{"compound": "beta-trisilicon tetranitride", "space_group": "#176", "system": "complex of a Hf-on-Si substitution and a Mg-on-Si substitution, defect charge of 0", "method": "r²SCAN", "remark": "such values missed their lab check", "initial-state Si 2p core-level binding-energy shift relative to the perfect crystal (single atom 4.4 Å from the defect center, lower value of the 2 inequivalent sites at that distance) [eV]": -0.66, "initial-state Si 2p core-level binding energy shift relative to the pristine crystal for an atom 4.4 Å from the defect center (higher value of 2 inequivalent site types at that distance) [eV]": -0.06, "initial-state N 1s BE shift vs. pristine bulk (one atom, 4.5 Å from defect center) [eV]": 0.78}
{"compound": "c-elemental silicon", "system": "complex of a substitutional In impurity and a Ni interstitial, defect charge of +1", "method": "r²SCAN", "remark": "such values missed their lab check; one k-point can split like atoms by about 0.3 eV; the frozen core may make Si's shifts 10 to 20% too large", "initial-state Si 2p core-level binding-energy shift relative to the perfect crystal, averaged over 2 atoms 2.2 Å from the defect center [eV]": 0.36, "initial-state Si 2p BE shift vs. pristine bulk (one atom, 3.0 Å from defect center) [eV]": -0.16, "initial-state Si 2p core-level binding-energy shift relative to the perfect crystal, averaged over 2 atoms 3.1 Å from the defect center [eV]": 0.41, "initial-state Si 2p BE shift vs. pristine bulk (one atom, 3.5 Å from defect center) [eV]": 0.58, "Si 2p BE shift vs. the defect-free crystal in the initial-state approximation (single atom 3.6 Å from the defect centre, 3rd highest in value of 3 environments at this distance) [eV]": -0.08, "Si 2p BE shift vs. defect-free bulk in the initial-state approximation (single atom 3.6 Å from the defect centre, 2nd highest in value of 3 environments at this distance) [eV]": 0.16}